Calculated properties

ZrPd2O6 (P-31m) by SevenNet-l3i5 (machine-learned potential) -> bulk modulus 188 GPa